Calculated properties

When NiSbSe (Pmn2₁) is calculated with DFT (r2SCAN), the second-order elastic constant C44 is 52.3 GPa, the second-order elastic constant C55 is 38.9 GPa and the second-order elastic constant C66 is 38.4 GPa.
When GdIrIn (P6̄2m) is calculated with DFT (r2SCAN), the second-order elastic constant C11 is 164 GPa, the second-order elastic constant C12 is 98.0 GPa, the second-order elastic constant C13 is 96.2 GPa, the second-order elastic constant C33 is 144 GPa and the second-order elastic constant C44 is 48.5 GPa.
When In₂(SO₄)₃·5H₂O (P1̄) is calculated with r2SCAN+rVV10, the second-order elastic constant C24 is 3.0 GPa, the second-order elastic constant C25 is 5.8 GPa, the second-order elastic constant C26 is 4.7 GPa, the second-order elastic constant C34 is 2.8 GPa, the second-order elastic constant C35 is 2.5 GPa and the second-order elastic constant C36 is -2.1 GPa.
We ran DFT (r2SCAN) on SrMg₉Cu₃ (C2/m) and found that its second-order elastic constant C11 is 84.2 GPa, its second-order elastic constant C12 is 22.0 GPa, its second-order elastic constant C13 is 32.9 GPa, its second-order elastic constant C22 is 72.1 GPa, its second-order elastic constant C23 is 37.2 GPa and its second-order elastic constant C33 is 75.8 GPa.
When Ba₂ZnO₃ (C2/c) is calculated with DFT (r2SCAN), the second-order elastic constant C11 is 108 GPa, the second-order elastic constant C12 is 49.7 GPa, the second-order elastic constant C13 is 60.8 GPa, the second-order elastic constant C22 is 149 GPa, the second-order elastic constant C23 is 64.5 GPa and the second-order elastic constant C33 is 162 GPa.
When B2 TiRu (Pm3̄m) is calculated with DFT (r2SCAN), the second-order elastic constant C11 is 455 GPa, the second-order elastic constant C12 is 119 GPa and the second-order elastic constant C44 is 93.5 GPa.
We ran r2SCAN+U on NiMnTeO₆ (P4₂nm) and found that its second-order elastic constant C11 is 269 GPa, its second-order elastic constant C12 is 182 GPa, its second-order elastic constant C13 is 138 GPa, its second-order elastic constant C33 is 424 GPa, its second-order elastic constant C44 is 115 GPa and its second-order elastic constant C66 is 198 GPa.
We ran DFT (r2SCAN) on Zn₂GeAs₃ (Cc) and found that its second-order elastic constant C11 is 111 GPa, its second-order elastic constant C12 is 49.0 GPa, its second-order elastic constant C13 is 44.2 GPa, its second-order elastic constant C22 is 112 GPa, its second-order elastic constant C23 is 42.5 GPa and its second-order elastic constant C33 is 112 GPa.
We ran r2SCAN+rVV10 on C12H24Br2N6S3Zn (R3) and found that its second-order elastic constant C11 is 29.6 GPa, its second-order elastic constant C12 is 12.6 GPa, its second-order elastic constant C13 is 10.9 GPa, its second-order elastic constant C33 is 17.8 GPa, its second-order elastic constant C44 is 6.9 GPa and its second-order elastic constant C14 is 0.1 GPa.
When MgTi₂O₅ (magnesium dititanate) (Cmc2₁) is calculated with DFT (r2SCAN), the second-order elastic constant C44 is 74.3 GPa, the second-order elastic constant C55 is 103 GPa and the second-order elastic constant C66 is 45.6 GPa.
We ran DFT (r2SCAN) on HfPtAu (P4/nmm) and found that its second-order elastic constant C11 is 241 GPa, its second-order elastic constant C12 is 176 GPa, its second-order elastic constant C13 is 130 GPa, its second-order elastic constant C33 is 334 GPa, its second-order elastic constant C44 is 71.9 GPa and its second-order elastic constant C66 is 126 GPa.
When Ca₃MgPt₃ (Cmcm) is calculated with DFT (r2SCAN), the second-order elastic constant C11 is 112 GPa, the second-order elastic constant C12 is 53.6 GPa, the second-order elastic constant C13 is 52.8 GPa, the second-order elastic constant C22 is 98.4 GPa, the second-order elastic constant C23 is 56.2 GPa and the second-order elastic constant C33 is 110 GPa.
We ran DFT (r2SCAN) on orthorhombic URe₂ and found that its second-order elastic constant C44 is 9.7 GPa, its second-order elastic constant C55 is 31.0 GPa and its second-order elastic constant C66 is 46.0 GPa.
We ran r2SCAN+rVV10 on C₂H₇N₇ (Pnma) and found that its second-order elastic constant C44 is 1.8 GPa, its second-order elastic constant C55 is 15.9 GPa and its second-order elastic constant C66 is 2.0 GPa.
We ran r2SCAN+rVV10 on La₄C₂Br₅ (Immm) and found that its second-order elastic constant C44 is 6.1 GPa, its second-order elastic constant C55 is 18.5 GPa and its second-order elastic constant C66 is 25.6 GPa.
We ran DFT (r2SCAN) on Ag2Au7In2 (Immm) and found that its second-order elastic constant C11 is 128 GPa, its second-order elastic constant C12 is 115 GPa, its second-order elastic constant C13 is 106 GPa, its second-order elastic constant C22 is 137 GPa, its second-order elastic constant C23 is 101 GPa and its second-order elastic constant C33 is 142 GPa.
We ran DFT (r2SCAN) on BaPd (P6₃/mmc) and found that its second-order elastic constant C11 is 58.2 GPa, its second-order elastic constant C12 is 32.5 GPa, its second-order elastic constant C13 is 27.9 GPa, its second-order elastic constant C33 is 73.4 GPa and its second-order elastic constant C44 is 14.1 GPa.
We ran r2SCAN+rVV10 on Y₃Zr₂N₄ (P3̄m1) and found that its second-order elastic constant C11 is 336 GPa, its second-order elastic constant C12 is 78.7 GPa, its second-order elastic constant C13 is 68.8 GPa, its second-order elastic constant C33 is 281 GPa, its second-order elastic constant C44 is 37.6 GPa and its second-order elastic constant C14 is -9.3 GPa.
We ran DFT (r2SCAN) on Ba₄PtGa₃ (Pmm2) and found that its second-order elastic constant C44 is 11.2 GPa, its second-order elastic constant C55 is 6.3 GPa and its second-order elastic constant C66 is 11.3 GPa.
When W₂Mo (Fmmm) is calculated with DFT (r2SCAN), the second-order elastic constant C44 is 173 GPa, the second-order elastic constant C55 is 136 GPa and the second-order elastic constant C66 is 137 GPa.
When Rb₂ZrF₆ (rubidium hexafluorozirconate) (P3̄m1) is calculated with DFT (r2SCAN), the second-order elastic constant C11 is 50.3 GPa, the second-order elastic constant C12 is 20.0 GPa, the second-order elastic constant C13 is 18.5 GPa, the second-order elastic constant C33 is 40.3 GPa, the second-order elastic constant C44 is 16.1 GPa and the second-order elastic constant C14 is -1.9 GPa.
We ran DFT (r2SCAN) on γ-bismuth triborate and found that its second-order elastic constant C46 is 3.6 GPa.
When Ti₃PdC (Cmcm) is calculated with DFT (r2SCAN), the second-order elastic constant C11 is 277 GPa, the second-order elastic constant C12 is 131 GPa, the second-order elastic constant C13 is 100 GPa, the second-order elastic constant C22 is 226 GPa, the second-order elastic constant C23 is 118 GPa and the second-order elastic constant C33 is 313 GPa.
We ran DFT (r2SCAN) on Ba6Ag2O (P21/c) and found that its second-order elastic constant C44 is 11.2 GPa, its second-order elastic constant C55 is 5.4 GPa, its second-order elastic constant C66 is 8.1 GPa, its second-order elastic constant C15 is -1.5 GPa, its second-order elastic constant C25 is -1.7 GPa and its second-order elastic constant C35 is 0.5 GPa.